## cubic zirconium nitride (100) on a cubic strontium oxide (100) substrate
r2SCAN+rVV10 results
remark: this method failed a lab check: work of separation
separation work: 0.704 J m⁻²

## Pnma TiSi(001) on R-3m Bi2Te2Se(0001)
r2SCAN+rVV10 results
remark: this method failed a lab check: work of separation
separation work: 0.738 J m⁻²

## trigonal BaMg2Sb2(0001) on a rhombohedral antimony telluride (0001) substrate
r2SCAN+rVV10 results
separation work: 0.407 J m⁻²
smallest cross-interface atomic separation: 3.01 Å
interfacial dipole: -0.00328 eV

## monoclinic bismuth oxide (010) on an orthorhombic dicesium trisulfide (010) substrate, coincidence cell 2
r2SCAN+rVV10 results
separation work: 0.416 J m⁻²
smallest cross-interface atomic separation: 2.84 Å
interfacial dipole: 1.24 eV

## trigonal SrMg2As2(0001)/cubic barium oxide (100) stack
r2SCAN+rVV10 with HSE06 band edges results
valence band offset ΔEv (positive if lower in the substrate): 2.07 eV
conduction band offset ΔEc (positive if lower in the substrate): 0.699 eV

## orthorhombic Cu4La3Si4 (space group Immm, No. 71)
DFT (r2SCAN) results
heat of formation: -0.65 eV atom⁻¹

## Im-3m W(110) on Fd-3m La2Hf2O7(110)
r2SCAN+rVV10 results
smallest cross-interface atomic separation: 1.88 Å
interfacial dipole: 2.03 eV

## cubic sodium chloride (100) on a rhombohedral RbHoS2(10-11) substrate
r2SCAN+rVV10 results
separation work: 0.236 J m⁻²
smallest cross-interface atomic separation: 2.74 Å
interfacial dipole: 0.521 eV